At the PBEsol on HSE06 geometries level, a nearest-neighbor Ge_{Zr}–Ga_{Zr} pair in monoclinic O₂Zr in P2₁/c (charge 0, spin 1/2, about C1 symmetry, nucleus: Zr with 7 O at 2.07 to 2.24 Å, 3.89 Å from the atom with the most spin) (remark: a lower, rearranged state exists) shows an e²qQ/h (⁹¹Zr) of -31.0 MHz and a net spin within the atom's Voronoi cell of 0.001 electrons.
At the PBEsol on HSE06 geometries level, Al on Hf's site next to N on O's site in HfZrO4 in Pc (polar orthorhombic phase, Hf and Zr in alternate (001) planes, charge -1, spin 1/2, on the O site with 2 Hf and 1 Zr at a mean 2.11 Å, about C1 symmetry, nucleus: Zr with 6 O at 2.01 to 2.34 Å and 1 N at 2.25 Å, 2.25 Å from the atom with the most spin) (remark: this charge is never the stable one) shows an e²qQ/h (⁹¹Zr) of 25.4 MHz and a net spin within the atom's Voronoi cell of -0.002 electrons.